Computed values

Q: What does DFT (r2SCAN) give for an In atom (with a share of the trapped electrons; neighbours O at 2.04, 2.13, 2.21 and 2.25 Å; nearest metal In at 2.81 Å; 2.24 Å from the defect) at an O vacancy (charge 0; the missing O was bonded to 4 In; nearest metals In at 2.2 Å, In at 2.2 Å, In at 2.4 Å, In at 2.4 Å and In at 3.1 Å) in amorphous InGaZnO_x (In/Ga/Zn molar ratio 4/2/3) (remark: not checked against measurements; a learned potential made the glass; with the core hole its sign may differ)?
A: The initial-state chemical shift of the In 1s binding energy from its mean in the defect-free film is 0.25 eV and the In 1s binding energy shift in the initial-state approximation, relative to the same atom without the defect is 0.49 eV.

Q: What does r2SCAN on r2SCAN+rVV10 geometries give for a surface Ir atom (bonded to H and 9 Ir; level with the adsorbate-free surface's top heavy atom) beside reacted HCHO (split into CHO (on Ir) and H (on Ir)) on adsorbate-free Ir (111) facet (0.98 nm⁻² coverage) (remark: other products may be lower)?
A: The initial-state Bader charge of Ir (no core hole) is -0.02 e and the Bader charge on Ir in the core-hole state, including the charge of the hole is -0.20 e.

Q: What does PBE0-D3(BJ)//ωB97X-D3(BJ) give for the gas-phase reaction e + YBr2 → YBr + Br⁺ + 2e (remark: not checked against measurements)?
A: The thermochemical threshold Eth(0 K) is 16.25 eV.

Task: estimate the ωB97M-V//ωB97X-D3(BJ) result for the gas-phase dissociation ZrCl4(PH3)⁺ → ZrCl4⁺ + PH3 (remark: not checked against measurements).
Answer: 0 K dissociation energy 1.98 eV